DFT results

DFT-PBE gives TlTaO3 (R-3) a density of 6.92 g/cm³, an energy above competing phases of -76 meV/atom and a cohesive energy of 6.18 eV/atom.

DFT (r2SCAN) gives Si3ON3H (P21) a density of 2.53 g/cm³, an energy above competing phases of 12 meV/atom and a cohesive energy of 5.61 eV/atom.